Task: estimate the PBE result for wurtzite-derived MgGeN₂ (-1.5% equibiaxial strain in (001)).
Answer: electron effective mass 0.25 m_e

Q: What does PBE give for AlInN2 (space group R-3m)?
A: The calculated smallest direct gap is 1.463 eV.
In the lab, Al0.5In0.5N (alloy, wurtzite, P63mc) shows an optical gap of 2.56 eV (film, sputtered on sapphire, degenerate n-type 10^20-10^21 cm-3, Burstein-Moss shifted).

Task: estimate the PBEsol result for orthorhombic InAlPSb (space group Pmm2) (uniaxial strain ∥ [001]: -3%) (remark: without LO-TO splitting).
Answer: highest zone-center phonon 369 cm-1

Q: What does PBEsol give for orthorhombic Ga₂AlN₃ (space group Imm2) (+2% strain along the [010] axis, no transverse cell relaxation)?
A: The lowest optical phonon at the zone centre (negative if imaginary) is 174.6 cm⁻¹, the mean electronic relative permittivity is 5.527 and the long-wavelength refractive index (mean over directions) is 2.351.

Task: estimate the PBE result for AlSb (+3% equibiaxial strain in (110)).
Answer: electron effective mass 0.06 m_e
In the lab, unstrained AlSb (F-43m) shows an electron mass of 0.39 m_e (300 K).

Q: What does HSEsol give for a two-dimensional structure of Pb₃GeSSe₂Te (uniaxial Δa/a_0 = +0.75%, with a the shortest lattice vector)?
A: The calculated band gap is 1.47 eV.

Q: What does PBEsol give for HfWO5 (space group Pm) (+3% biaxial strain in the (100) plane) (remark: doubtful)?
A: The density of states within about 0.2 eV of the Fermi level is 0.063 states/eV per atom.

Task: estimate the r2SCAN result for cubic Pb₂AlBiO₆ (space group Fm-3m) (P = 12 GPa) (remark: doubtful).
Answer: calculated band gap 1.05 eV